Simulation summary

With GGA-PBEsol, we obtain for In₂BiSb [P2₁/m, no. 11] (+1.5% biaxial strain in the (100) plane, other dimensions held) a direction-averaged in-plane stress σip (positive for tension) of 1.491 GPa. Calculations on CuGaOS [P21/c] with MS2 yield a calculated minimum direct band gap of 0.285 eV.